Calculated properties

Crystal  System  Method  Remark  Result
B diffusion along the Σ5 (310)[001] symmetric tilt grain boundary in fcc Cu  -  PBEsol  the same calculation in r2SCAN missed its lab check  interstitial B migration energy along [001] 1.09 eV; interstitial B migration energy along [1-30] 1.66 eV
B diffusion along the coincidence interface of Mo(110) with Si-terminated 3C-SiC(111)  commensurate 6:5 interface supercell, rotated 19.5°, SiC strained 2.3%/0.2%  RPBE  the same calculation in r2SCAN missed its lab check; an idealized interface; some host atoms leave their sites in the lowest form  interstitial B migration energy along [-111] 0.98 eV; interstitial B migration energy along [1-12] 1.74 eV
B solute diffusion along the fcc-Ir Σ7 (321)/[-111] symmetric tilt GB  -  r²SCAN  this method missed its lab check  interstitial B migration energy along [-111] 0.92 eV; interstitial B migration energy along [1-45] 1.80 eV